Calculated properties

formula	system	functional	remark	In 3d BE shift vs. mean In BE of the defect-free film [eV]
InGaZnO4 (amorphous, low density, 5.24 g/cm³)	In atom (with a share of the trapped electrons; neighbours O at 2.14, 2.22 and 2.27 Å; nearest metal Zn at 2.80 Å; 3.99 Å from the defect) at interstitial H (charge -1; as a hydroxyl; nearest metals Ga at 2.3 Å, Zn at 2.6 Å, Ga at 2.7 Å, Ga at 3.0 Å and In at 3.6 Å)	LAK ΔSCF on r²SCAN geometries	not checked against measurements; a learned potential made the glass; metals trap two of the electrons, and in HSE06 such forms are almost never as stable as charge +1; without the cell's charged background, about 0.2 eV higher per unit of positive charge	-0.21